O vacancy near the interface between monoclinic ZrO₂(001) and amorphous SiO₂, ZrO₂ on top, 5.9 Å into the monoclinic ZrO2 from interface 1, at a site bonded to 3 Zr by HISS (remark: one site in one model; shallow levels aren't counted) → lowest-formation-energy charge state at the VBM of monoclinic ZrO₂ 2 e, equilibrium charge state q for E_F at the monoclinic ZrO₂ CBM -1 e
a free-standing (001) film of 4 cation layers cut from β (C2/m) Ga2O3, indexed on a 12.2 × 3.0 × 5.8 Å cell, bare by PBEsol on r2SCAN+rVV10 geometries (remark: not checked against measurements; it may have no barrier to the lower form; only metastable) → γ_surf (mean of both faces) 1.63 J m⁻², energy relative to the bulk β (C2/m) phase 474.7 meV per cation, vacuum-level difference ΔE_vac between the two sides (absolute value) 1.28 eV
pristine Ru(0001), surface Ru atom (bonded to 9 Ru, and to Ti and Br of the adsorbate; level with the adsorbate-free surface's top heavy atom; one of 4 alike) beside intact adsorbed TiBr4, coverage 0.99 per nm² by r2SCAN ΔSCF on r2SCAN+rVV10 geometries (remark: its lab check passed, but had no case like this; partly dissociated, with a bond stretched by over 18%) → BE(Ru 3d5/2) relative to the Fermi edge with single-line experimental calibration 279.74 eV, Ru 3d5/2 core-level shift with respect to the substrate line -0.25 eV, initial-state Ru 3d5/2 chemical shift referenced to the substrate signal -0.31 eV, Ru 3d5/2 final-state shift vs. the substrate line 0.06 eV
amorphous phase of In-Ga-Zn-O with 3:2:1 cation stoichiometry, O atom (bonded to 1 In and 2 Ga; 3.03 Å from the defect) at an O vacancy holding one H (charge +1; as H on metal; the missing O was bonded to 3 In and 1 Ga; nearest metals Ga at 2.1 Å, In at 2.2 Å, In at 2.3 Å, In at 2.6 Å and Zn at 3.6 Å) by r2SCAN meta-GGA (remark: not checked against measurements; a learned potential made the glass; without the cell's charged background, about 0.2 eV higher per unit of positive charge; with the core hole its sign may differ) → initial-state O 1s core-level shift (CLS) from the mean O binding energy in the defect-free film 0.30 eV, initial-state O 1s core-level shift (CLS) from the same atom's binding energy in the pristine structure -0.09 eV
amorphous phase of In-Ga-Zn-O with 2:1:2 cation stoichiometry, O atom (bonded to 1 Ga and 3 Zn; 2.72 Å from the defect) at an O vacancy holding one H (charge +1; as H on metal; the missing O was bonded to 1 In, 1 Ga and 2 Zn; nearest metals Zn at 2.0 Å, Zn at 2.0 Å, Ga at 2.2 Å, In at 2.9 Å and Zn at 3.1 Å) by HSE06 on r2SCAN geometries (remark: such values missed their lab check; a learned potential made the glass; includes a lasting rearrangement of the glass) → ¹⁷O NMR quadrupolar coupling parameter C_Q -4.20 MHz
amorphous indium-zinc oxide (1:2 In:Zn), O atom (bonded to 1 In and 3 Zn; 3.01 Å from the defect) at an O vacancy (charge 0; the missing O was bonded to 4 In; nearest metals In at 1.7 Å, In at 1.8 Å, In at 2.5 Å, Zn at 2.9 Å and In at 2.9 Å) by LAK on r2SCAN geometries (remark: such values missed their lab check; a learned potential made the glass; includes a lasting rearrangement of the glass) → ¹⁷O NMR quadrupolar coupling parameter C_Q -2.68 MHz
M-phase (P21/c) Hf₀.₅Zr₀.₅O₂ (1̄01) film with 8 layers of metal ions and vacuum on both sides, Hf and Zr in alternate planes, at -1.5% biaxial strain, bare by one-shot HSE06 on r2SCAN+rVV10 orbitals and geometries (remark: not checked against measurements) → γ_surf (mean of both faces, relative to the equally strained crystal) 1.38 J m⁻², relative energy (unstrained monoclinic P21/c bulk taken as zero) 377.7 meV per cation, excess energy of the equally strained parent bulk over the zero-strain bulk monoclinic polymorph (P21/c) 12.2 meV per cation
solid Pd(C8H8NO)2 (C8H8NO has SMILES CC([O-])=Cc1ccccn1), molecular crystal, space group P21/c, 2 formula units per primitive cell by rev-vdW-DF2 (remark: this method missed its lab check on differences between like compounds; this functional's sublimation energies depend on the pseudopotentials) → static-lattice sublimation energy 148.7 kJ/mol, solid-to-gas enthalpy change at 298 K 145.0 kJ/mol, negative of the intermolecular lattice energy 152.6 kJ/mol, energy change upon gas-phase geometry optimization of a molecule extracted from the crystal -3.9 kJ/mol